* h-BN (P63/mmc), +3% uniaxial strain along [0001], other dimensions held: rev-vdW-DF2 energy relative to the unstrained cell 0.557 meV/atom, uniaxial stress, positive in tension 0.900 GPa
* HfTi3VN5 (Cm), +2% biaxial strain in the (100) plane, other dimensions held: MACE-MPA-0 (machine-learned potential) energy relative to the unstrained cell 13.57 meV/atom, mean in-plane stress, positive in tension 10.49 GPa
* NaLiTaNbO6 (R3), +3% biaxial strain in the (11-20) plane: revPBE energy relative to the unstrained cell 11.18 meV/atom, mean in-plane stress, positive in tension 4.391 GPa
* SnHfSr2O6 (P4/m), biaxial ε∥ = +1%, (001) plane: GGA-PBEsol energy relative to the unstrained cell 2.293 meV/atom, mean in-plane stress, positive in tension 2.902 GPa
* Ga4TeSeS2 (P3m1), -2% biaxial strain in the (0001) plane: PBE+D3(BJ) energy relative to the unstrained cell 7.424 meV/atom, mean in-plane stress, positive in tension -2.419 GPa
* Ru4LaGdSi4 (Cmmm), biaxial ε∥ = -0.5%, (010) plane: MACE-MPA-0 (machine-learned potential) energy relative to the unstrained cell 0.739 meV/atom, mean in-plane stress, positive in tension -1.354 GPa
* Mn2SeTe (C222), +2% uniaxial strain along [001], other dimensions held: MACE-MPA-0+D3(BJ) (machine-learned potential) (remark: doubtful) energy relative to the unstrained cell 1.933 meV/atom, uniaxial stress, positive in tension 1.096 GPa
* SnSSe (P21/m), biaxial ε∥ = -1.6%, (100) plane: PBE+D3(BJ) energy relative to the unstrained cell 5.251 meV/atom, mean in-plane stress, positive in tension -2.250 GPa
* CuScS2 (P3m1), -0.8% strain applied along the [0001] axis: GGA-PBEsol energy relative to the unstrained cell 0.517 meV/atom, uniaxial stress, positive in tension -1.058 GPa
* B2 nickel monoaluminide (Pm-3m), biaxial ε∥ = +0.75%, (001) plane: EAM (force field) energy relative to the unstrained cell 0.489 meV/atom, mean in-plane stress, positive in tension 0.936 GPa
* Sn2CuAu (P-3m1), biaxial ε∥ = -0.8%, (0001) plane: PET-MAD-S 1.6 (machine-learned potential) energy relative to the unstrained cell 1.174 meV/atom, mean in-plane stress, positive in tension -1.140 GPa
* indium antimonide, +1% uniaxial deformation along [111], cell otherwise fixed: r²SCAN+rVV10 energy relative to the unstrained cell 0.880 meV/atom, uniaxial stress, positive in tension 0.792 GPa